r²SCAN-D4/SMD//B3LYP-D4 with no outer waters run on aqueous conversion of [Pb(C2H3N3)(H2O)5]²⁺ (distorted pentagonal pyramidal, singlet, ligand bound by 1 ring N, protonated at ring N) to [Pb(C2H3N3)(H2O)3]²⁺ (seesaw, singlet, ligand bound by 1 ring N, protonated at ring N), balanced by liquid water; ligand, in any protonation state: 1,2,4-triazole (remark: not checked against measurements) finished: standard Gibbs energy change at 25 °C = -4.9 kJ/mol
ωB97M(2)//PBE0-D3(BJ) run on gas-phase reaction SiMe3(nBu) → SiHMe3 + C4H8, C4H8: 1-butene (remark: not checked against measurements) finished: reaction enthalpy at 298 K = 120.9 kJ/mol
HSE06 ΔSCF on r²SCAN geometries run on amorphous InGaZnO4, O atom (neighbours Ga at 1.80 Å (which has 4 O), Zn at 1.86 Å (4 O), Zn at 1.94 Å (4 O); 2.52 Å from the defect) at an O vacancy (charge +2; the missing O was bonded to 1 In, 1 Ga and 1 Zn; nearest metals In at 1.7 Å, Zn at 2.1 Å, Zn at 3.0 Å, Ga at 3.1 Å and Ga at 3.4 Å) (remark: not checked against measurements; a learned potential made the glass; includes a lasting rearrangement of the glass; without the cell's charged background, about 0.2 eV higher per unit of positive charge) finished: core-level O 1s binding-energy shift (relative to its element's mean in the defect-free film) = -0.06 eV
r²SCAN+rVV10//rev-vdW-DF2 run on Si2H6(ads) → SiH3SiH2(ads) + H(ads) on tetragonal MoSi2(112) (Si termination, Si precoverage 16.9 nm⁻²), 1.24 nm² cell (remark: the same calculation in rev-vdW-DF2 missed its lab check on clean surfaces' barriers; the surface itself rearranges; the layer rearranges into a lower form than its reference; the layer has a lower arrangement that the search missed; counts from the reactant's rearranged layer) finished: activation barrier from the adsorbed reactant = 0.43 eV, reverse activation barrier from the separately adsorbed products = 1.99 eV
LAK ΔSCF on r²SCAN geometries run on amorphous mixed oxide of indium, gallium and zinc in the atomic proportions 1:3:6, Ga atom (neighbours O at 1.82, 1.89, 1.92, 2.03 and 2.05 Å; nearest metal Zn at 2.86 Å), defect-free, quenched sample 4 (remark: not checked against measurements; a learned potential made the glass) finished: core-level Ga 2p binding-energy shift (relative to its element's mean in the defect-free film) = -0.25 eV
r²SCAN on HSE06 geometries run on Si2N2O (Cmc21), O on N's site next to interstitial H, charge -1, spin 1/2, about C1 symmetry, nucleus: N with 3 Si at 1.69 to 1.82 Å, 1.82 Å from the atom with the most spin (remark: this charge is never the stable one) finished: quadrupole coupling eQVzz/h of ¹⁴N = -2.02 MHz, net spin on the atom (in its Voronoi cell) = 0.107 electrons
LAK + Boltzmann transport with a constant mean free path run on Ni5Ge3 (C2/c, No. 15), r2SCAN structure, axes c < b < a (remark: the same calculation in r2SCAN missed its lab check) finished: ordinary weak-field Hall coefficient at 295 K (negative if electron-like) (averaged over directions) = 0.615 ×10⁻¹⁰ m³/C
scalar-relativistic r²SCAN run on Cu + Xe system (two neutral atoms in free space), lowest electronic state found finished: highest occupied orbital energy (0.3 Å apart) = -3.16 eV, highest occupied orbital energy (0.35 Å apart) = -3.33 eV, highest occupied orbital energy (0.4 Å apart) = -1.84 eV, highest occupied orbital energy (0.45 Å apart) = -2.44 eV, highest occupied orbital energy (0.5 Å apart) = -3.51 eV, highest occupied orbital energy (0.6 Å apart) = -2.81 eV
scalar-relativistic r²SCAN run on an isolated pair of neutral Sn and Te atoms, lowest electronic state found, relative to the separate atoms (remark: not checked against measurements) finished: interaction energy (0.8 Å apart) = 744.6 eV, interaction energy (0.9 Å apart) = 475.3 eV, interaction energy (1 Å apart) = 301.1 eV, interaction energy (1.1 Å apart) = 191.9 eV, interaction energy (1.2 Å apart) = 123.9 eV, interaction energy (1.3 Å apart) = 80.99 eV
DD-RSH-CAM run on alpha-germanium telluride (R3m, No. 160), gold in an interstitial position (Au(i)) finished: distance from the Au atom to its nearest neighbour, Ge (charge +1) = 2.54 Å
a mean-field microkinetic model on optB88-vdW//rev-vdW-DF2 (worse than guessing on published processes) run on thermal ALD of Ir on Ir(111) using Ir(EtCp)(COD) and CH3CH2OH, doses: 10 Pa for 2 s then 100 Pa for 10 s, with 5 s purges, cod: 1,5-cyclooctadiene (remark: this model missed its lab check; the model has no sink for the precursor's carbon, so any that stays limits growth; no growth of Ir, with solid C favoured; that may be false, as this functional puts deposition too far uphill; not yet steady) finished: net Ir growth per cycle (100 °C) = 0.0062 atoms/nm²
B2GP-PLYP-D3(BJ)//ωB97X-D3(BJ) run on gas-phase negative ion formation via e⁻ + HCNH → HCN + H⁻, parent molecule: iminomethyl radical (remark: not checked against measurements) finished: thermochemical threshold energy at 0 K = 0.20 eV
r²SCAN+rVV10 run on β-Si3N4(0001) with 6.0 OH and 6.0 NH per nm², carrying the product of O-H* + MoO2(acac)2 → O-MoO2(acac)* + Hacac, reaction MoO2(acac)* + H2 → MoHO(OH)(acac)*, 1.50 nm² cell (remark: the slab has a lower form) finished: H-O distance at the transition state (a bond that the reaction forms) = 1.22 Å, Mo-H distance at the transition state (a bond that the reaction forms) = 1.89 Å, H-H distance at the transition state (a bond that the reaction breaks) = 1.10 Å, lower bound on the transition state's imaginary frequency = 1463 cm-1
r2SCAN run on rutile magnesium fluoride (P42/mnm, No. 136), boron in an interstitial position (B(i)) (remark: the spin is unsure; a lower state may be missing) finished: local moment on the B atom (charge 0, in its PAW sphere) = 0.38 μB, local moment on the B atom (charge -1, in its PAW sphere) = 0.70 μB
r2SCAN run on SiC (P63mc), (10-10) surface, 4H polytype, 16.0 Å slab, relaxed in the 1×1 cell, cut between atomic planes 0.89 Å apart, with Si and C outermost on both sides, for the C atom 0.63 Å below the outermost atom finished: outward displacement from the bulk site = 0.14 Å, lateral displacement from the bulk site = 0.13 Å, Bader charge = -2.68 e, shortest C-Si distance = 1.856 Å
r2SCAN run on N_O in amorphous In-Ga-Zn-O (In:Ga:Zn = 2:1:3), charge 0, with N bonded to In at 2.17 Å, In at 2.19 Å, In at 2.19 Å (remark: a learned potential made the glass) finished: Bader charge of that N = -1.15 e
B3LYP-D4/C-PCM run on the first intermediate in the aqueous cleavage of the Si-O bond of Si(OH)3-OZr(OH)3 (a cluster model of a silicate of Zr) by OH⁻, 3 further explicit waters, etchant at 1 mol/L, associative path; at this point: adduct finished: Si-O distance (bond to the leaving group) = 1.714 Å
r²SCAN-D4/SMD//B3LYP-D4 run on cleavage of the Si–O bond by HF in water for the SiF3-OSiF3 cluster model of SiO2, 3 further explicit waters, etchant at 1 mol/L, associative path (remark: this method missed its lab check; no saddle was found, so a constrained structure stands in for it) finished: Gibbs energy of the third transition state relative to the separated reactants (Si-O breaks and H transfer, 25 °C) = 2.0 kJ/mol
ωB97M-V//r²SCAN+rVV10 run on β-ZrF4 (-111) surface, reaction Zr(hfac)* + 3 F* → Zr vacancy + ZrF3(hfac)(g) at a top Zr atom (originally bonded to 6 F), 1.80 nm² cell (remark: not checked against measurements) finished: desorption energy of the etch product = 2.80 eV
ωB97M-V//ωB97X-D3(BJ) run on gaseous CrCl4, name: chromium tetrachloride finished: change in the cation's energy on relaxing from the neutral's geometry = -0.20 eV, change in the anion's energy on relaxing from the neutral's geometry = -0.74 eV
r²SCAN-D4//PBE0-D3(BJ) run on gas-phase reaction SnCl2 + HF → SnFCl + HCl (remark: not checked against measurements; the saddle lies below the separated products; the reactants first form a complex; the barrier from the reactants' complex may be much higher) finished: activation enthalpy at 298 K (one step, from separated reactants) = -20.1 kJ/mol
HSE06 run on ordered In0.125Al0.875N (Cm, No. 8), titanium in an interstitial position (Ti(i)), an ordered alloy (remark: a lower state may be missing; less sure for a partly filled d or f shell; the host's gap may be too narrow; this method missed its lab check) finished: transition level above valence band (+4/+3) = 0.75 eV, transition level below conduction band (+4/+3) = 3.80 eV, transition level above valence band (+3/+2) = 2.20 eV, transition level below conduction band (+3/+2) = 2.35 eV, transition level above valence band (+2/+1) = 3.76 eV, transition level below conduction band (+2/+1) = 0.79 eV
LAK ΔSCF on r²SCAN geometries run on amorphous In-Zn oxide (In:Zn = 2:1), O atom (of those within 4 Å) whose 1s level changes most at an O vacancy holding one H (charge +1) (remark: not checked against measurements; a learned potential made the glass; some sites include a lasting rearrangement of the glass) finished: scatter (1σ) of the core-level O 1s binding-energy shift (over 6 sites) = 0.30 eV
transition-state theory on ωB97M-V//PBE0-D3(BJ) run on the gas-phase reaction Ti(NEt2)(OMe)3 → TiH(OMe)3 + EtN=CHMe (remark: not checked against measurements) finished: log10 of the high-pressure rate constant in s⁻¹ (200 °C) = -6.7, log10 of the high-pressure rate constant in s⁻¹ (300 °C) = -3.3, log10 of the high-pressure rate constant in s⁻¹ (400 °C) = -0.8
ωB97M-V//ωB97X-D3(BJ) run on the gas-phase ion-pair formation e⁻ + Ga(OMe)2 → Ga(OMe)⁺ + OCH3⁻ + e⁻ (remark: not checked against measurements) finished: thermochemical threshold energy at 0 K = 8.84 eV
harmonic transition-state theory on rev-vdW-DF2 run on Al(CH3)3Cl* dissociation into Al(CH3)2Cl* and CH3* on Ru(0001) (remark: this method missed its lab check on barriers; the path may not begin at the reactant's pose; only an estimate, as no saddle converged; further bonds break past the saddle) finished: log10 of the backward rate constant in s⁻¹ (300 °C, per site at unit coverages) = 1.9
transition-state theory on HSE06-D3(BJ)//r²SCAN+rVV10 with a CCSD(T) cluster correction run on α-cristobalite SiO2(101) surface with 4.9 single silanol groups/nm², reaction O-H* + Si2Cl6 → O-SiCl3* + SiHCl3 (first ligand exchange; SiCl3 = trichlorosilyl), 1.63 nm² cell (remark: r2SCAN+rVV10 missed its lab check on barriers; a higher saddle may lie on the way) finished: log10 of the rate of crossing the barrier in s⁻¹ (from the gas at 1 Torr, per free site, 100 °C) = -13.5, log10 of the rate of crossing the barrier in s⁻¹ (from the gas at 1 Torr, per free site, 200 °C) = -10.8, log10 of the rate of crossing the barrier in s⁻¹ (from the gas at 1 Torr, per free site, 300 °C) = -9.0, log10 of the rate of crossing the barrier in s⁻¹ (from the gas at 1 Torr, per free site, 400 °C) = -7.7, log10 of the rate constant of crossing the barrier in s⁻¹ (from the adsorbed state, 100 °C) = -9.1, log10 of the rate constant of crossing the barrier in s⁻¹ (from the adsorbed state, 200 °C) = -4.6
ωB97X-D3(BJ) run on gaseous AgI⁺, doublet, cation of: silver monoiodide finished: Ag-I distance = 2.653 Å
PBE0-D3(BJ)//ωB97X-D3(BJ) run on gaseous WF5(NH2), name: amidopentafluorotungsten (remark: not checked against measurements) finished: vertical ionization energy = 11.45 eV, adiabatic ionization energy = 10.20 eV, vertical electron affinity = 2.10 eV, adiabatic electron affinity = 2.55 eV, anion vertical detachment energy = 3.10 eV
ωB97M-V//ωB97X-D3(BJ) run on dissociation of gas-phase TaOI2⁺ into TaI2⁺ and O (remark: not checked against measurements) finished: dissociation energy at 0 K = 7.17 eV
PBEsol on r²SCAN geometries run on tungsten disilicide (WSi2) (I4/mmm, No. 139), silicon-site lithium (Li(Si)) (remark: not checked against measurements; may not be converged with the cell's size) finished: solution energy (against bulk Li and bulk Si) = 0.93 eV
scalar-relativistic PBE0 run on Zr + Mo system (two neutral atoms in free space), lowest electronic state found, head-on collision, by centre-of-mass energy (remark: not checked against measurements) finished: distance of closest approach (at 1 eV) = 1.693 Å, distance of closest approach (at 3 eV) = 1.633 Å, distance of closest approach (at 10 eV) = 1.507 Å, distance of closest approach (at 30 eV) = 1.341 Å, distance of closest approach (at 100 eV) = 1.119 Å, distance of closest approach (at 300 eV) = 0.903 Å